DFT results

Task: estimate the HISS result for a Ga vacancy near the interface of Si<sub>3</sub>N<sub>4</sub> on polar Al<sub>0.25</sub>Ga<sub>0.75</sub>N (3.9 Å into the Al0.25Ga0.75N from interface 2, the N face, (000-1), of Al0.25Ga0.75N against Si3N4, at a site bonded to 4 N) (remark: one site in one model; a metastable level in HSE06; the defect moves or rebonds away from this site; the same calculation in HSE06 missed its lab check).
Answer: (+3/+2) charge transition level above the VBM of Al<sub>0.25</sub>Ga<sub>0.75</sub>N 1.54 eV and (+2/+1) charge transition level above the VBM of Al<sub>0.25</sub>Ga<sub>0.75</sub>N 0.70 eV

Task: estimate the TASK result for an N dangling bond backed by three Ga, with the N replaced by Se, near the SiO<sub>2</sub>/polar Al<sub>0.25</sub>Ga<sub>0.75</sub>N interfaces (1.1 Å into the Al0.25Ga0.75N from interface 2, the N face, (000-1), of Al0.25Ga0.75N against SiO2) (remark: one site in one model; the defect moves or rebonds away from this site; the same calculation in HSE06 missed its lab check).
Answer: (+2/0) charge transition level above the VBM of Al<sub>0.25</sub>Ga<sub>0.75</sub>N 0.65 eV

Task: estimate the HISS result for interstitial O near the interface of Al2O3 on Al0.25Ga0.75N(0001) (0.9 Å into the amorphous Al2O3 from interface 1, the Ga face, (0001), of Al0.25Ga0.75N against Al2O3, bonded to 3 Al at charge +1, bonded to 3 Al at charge -2) (remark: one site in one model; a metastable level in HSE06; the same calculation in HSE06 missed its lab check).
Answer: (-1/-2) charge transition level above the VBM of Al<sub>0.25</sub>Ga<sub>0.75</sub>N 1.82 eV